Computed values

LAK ΔSCF on r²SCAN geometries gives a Zn atom (neighbours O at 1.87, 1.90, 2.02 and 2.23 Å; nearest metal Zn at 2.86 Å; 2.55 Å from the defect) at an O vacancy (charge +2; the missing O was bonded to 1 In and 3 Zn; nearest metals Zn at 1.8 Å, In at 2.5 Å, Zn at 2.5 Å, Zn at 2.6 Å and In at 3.3 Å) in amorphous InZnO_x (In/Zn = 1/2) (remark: not checked against measurements; a learned potential made the glass; includes a lasting rearrangement of the glass; without the cell's charged background, about 0.2 eV higher per unit of positive charge) a Zn 2p binding energy relative to the average for zinc in the defect-free film of 0.38 eV. r²SCAN ΔSCF predicts that a Zn atom (with a share of the trapped electrons; neighbours O at 1.95 and 2.01 Å; nearest metal Zn at 2.43 Å; 1.57 Å from the defect) at an O vacancy (charge 0; the missing O was bonded to 1 In, 1 Ga and 2 Zn; nearest metals Zn at 1.6 Å, Zn at 1.6 Å, In at 2.0 Å, Ga at 2.3 Å and Zn at 3.3 Å) in amorphous In-Ga-Zn-O (In:Ga:Zn = 2:1:3) (remark: not checked against measurements; a learned potential made the glass) has a Zn 2p binding energy relative to the average for zinc in the defect-free film of 0.12 eV. r²SCAN ΔSCF gives a Zn atom (neighbours O at 2.00 and 2.08 Å; H at 1.72 Å; nearest metal Zn at 2.65 Å; 1.62 Å from the defect) at an O vacancy holding one H (charge -1; as H on metal; the missing O was bonded to 4 Zn; nearest metals Zn at 1.6 Å, Zn at 1.8 Å, Zn at 1.8 Å, Zn at 2.5 Å and Zn at 3.4 Å) in amorphous GaZnO_x (Ga/Zn = 1/5) (remark: not checked against measurements; a learned potential made the glass; metals trap two of the electrons, and in HSE06 such forms are almost never as stable as charge +1; without the cell's charged background, about 0.2 eV higher per unit of positive charge) a Zn 2p binding energy relative to the average for zinc in the defect-free film of 0.23 eV. r²SCAN ΔSCF predicts that a Zn atom (neighbours O at 1.96, 1.99, 2.04 and 2.17 Å; nearest metal Zn at 3.00 Å; 2.27 Å from the defect) at interstitial H (charge +1; as a hydroxyl; nearest metals Zn at 2.3 Å, Zn at 2.5 Å, Ga at 2.6 Å, Zn at 2.8 Å and Zn at 2.9 Å) in amorphous GaZnO_x (Ga/Zn = 1/2) (remark: not checked against measurements; a learned potential made the glass; without the cell's charged background, about 0.2 eV higher per unit of positive charge) has a Zn 2p binding energy relative to the average for zinc in the defect-free film of 0.15 eV.